Calculated properties

PET-OMat-S (machine-learned potential) gives the (10-10) ordered Zr0.5Ti0.5N surface (space group R-3m) (4.5-Å-thick slab) a surface energy γ of 2.47 J/m2.
SCAN gives the (11-20) surface of GaAlSb2 (space group R3m) (8.7 Å film) (remark: doubtful: it includes the strain energy of another functional's geometry) a surface energy γ of 0.63 J/m2.
PET-OMAD-S (machine-learned potential) predicts that the (11-20) Nb2CN surface (space group R-3m) (9.5-Å-thick slab) has a surface energy γ of 2.80 J/m2.
GGA-PBEsol gives the (11-20) hexagonal MoP surface (8.0-Å-thick slab) a surface energy γ of 2.74 J/m2.